Simulation summary

When a (110) slab of beta-ZrSi (Cmcm, #63) (13.9 Å slab) is calculated with LDA (remark: doubtful: it includes the strain energy of another functional's geometry), the γ_surf is 2.8 J/m².